* rhombohedral Br<sub>6</sub>KMn (R-3): PBEsol+DMFT largest persistent d-electron local moment in the paramagnet 3.341 Bohr magnetons, largest unscreened (instantaneous) d-shell local moment 3.559 Bohr magnetons
* ZrMnZn3Hg (R3m): PBEsol+DMFT largest persistent d-electron local moment in the paramagnet 2.255 Bohr magnetons, largest unscreened (instantaneous) d-shell local moment 2.887 Bohr magnetons
* trigonal Se<sub>4</sub>Te<sub>2</sub>VW<sub>2</sub> (P3m1), -3% equibiaxial strain in (0001): PBEsol+DMFT largest persistent d-electron local moment in the paramagnet 0.929 Bohr magnetons, largest unscreened (instantaneous) d-shell local moment 2.107 Bohr magnetons, ratio of the quasiparticle effective mass to the band mass 1.701
* Co4RuNi (P-6m2): PBEsol+DMFT largest persistent d-electron local moment in the paramagnet 0.795 Bohr magnetons, largest unscreened (instantaneous) d-shell local moment 1.619 Bohr magnetons, ratio of the quasiparticle effective mass to the band mass 2.031